Computed values

Q: What does PBEsol give for TiNi2Pt [P4/mmm]?
A: The Debye temperature (elastic) is 452.1 K.